Simulation summary

formula & space group & case & theory & remark & result \\
\hline
an O vacancy with added NH near the interface of HfO2 on Si(001) & - & 0.3 Å into the amorphous HfO2 from interface 1, the upper (001) face of Si against HfO2 & DFT (r2SCAN) & one site in one model; the defect moves or rebonds away from this site; a nearby site is lower; not checked against measurements & binding energy (positive if bound) relative to a free NH radical (charge 0 before and after) 6.19 eV; binding energy (positive if bound) relative to a free NH radical (Fermi level at mid-gap of Si) 6.19 eV; binding energy (positive if bound) relative to a free NH radical (Fermi level at the CBM of Si) 6.19 eV \\
W(CH$_2$)(CH$_3$)$_5$ + OH abstraction channel of the gas-phase O + W(CH$_3$)$_6$ reaction & - & - & transition-state theory with Eckart tunneling on r2SCAN-D4//ωB97X-D3(BJ) (ωB97X-V for some structures) & not checked against measurements & log10 of the rate constant in cm³ molecule⁻¹ s⁻¹ (100 °C, high-pressure limit) -9.2; log10 of the rate constant in cm³ molecule⁻¹ s⁻¹ (200 °C, high-pressure limit) -9.2; log10 of the rate constant in cm³ molecule⁻¹ s⁻¹ (300 °C, high-pressure limit) -9.2; log10 of the rate constant in cm³ molecule⁻¹ s⁻¹ (400 °C, high-pressure limit) -9.2 \\
amorphous SiO$_2$ with 4.1 OH/nm² & - & loss peak (mostly the Si-O stretch of O bonded to Hf and Si; the lower in wavenumber of 2 such) in the infrared difference spectrum (after less before, reacting groups only, field normal to the surface, 20 cm-1 line width) of the step (O)2HfCl2* + H2O → (O)2HfCl(OH)* + HCl (earlier: HfCl4 binds at O-H and loses Cl as HCl, then the grafted group loses Cl as HCl to another O-H), cell area 1.5 nm² & r2SCAN+rVV10 & not checked against measurements; one small patch, and a learned potential made the glass; the product may have lower forms & infrared intensity lost (per cell, as that of one line of the same height) 10 km/mol \\
HfSiO4 & I41/amd & Co on Hf's site, charge 0, spin 5/2, about Cs symmetry, nucleus: Si with 4 O at 1.58 to 1.66 Å, 3.3 Å from the atom with the most spin & DD-PBE0 on HSE06 geometries & - & net spin on the atom (in its Voronoi cell) -0.012 electrons \\
GaN in the flat-layer P6_3/mmc-type hexagonal structure (planarity imposed), with Zn on 8.33% and Ge on 8.33% of cation sites & - & fully relaxed, single Ga$_{40}$Zn$_4$Ge$_4$N$_{48}$ SQS & HSE06 on r2SCAN+rVV10 geometries & not checked against measurements & highest filled level relative to the wurtzite phase's (aligned at the anions) 0.18 eV; lowest empty level relative to the wurtzite phase's (aligned at the anions) -0.04 eV \\
HfC & Fm$\bar{3}$m, #225 & stretched along [110], otherwise unconstrained & DFT (r2SCAN) & past the first instability in r2SCAN & volume change (at 17.5% tensile strain) 11.5 %; volume change (at 20% tensile strain) 13.3 %; volume change (at 22.5% tensile strain) 15.0 %; volume change (at 25% tensile strain) 16.6 %; volume change (at 27.5% tensile strain) 18.2 %; volume change (at 30% tensile strain) 19.9 % \\
Sc-substituted wurtzite Zn$_{0.67}$Mg$_{0.33}$O (cation-site fraction 4.17%) with compensating cation vacancies (cation-site fraction 2.08%) & - & zero stress, single Zn$_{29}$Mg$_{16}$Sc$_2$O$_{48}$ SQS, lowest-energy unconstrained switching path found, 48 f.u. reversed & r2SCAN+rVV10 & not checked against measurements & switching barrier 21.9 meV per formula unit \\
reaction Ir(CH2CHCH2)(CO)3(g) + 17/4 O2(g) → Ir(s) + 3 CO2(g) + 3 CO(g) + 5/2 H2O(g) & - & - & ωB97M-V with measured sublimation enthalpies & this method missed its lab check & reaction enthalpy at 298 K -17.74 eV \\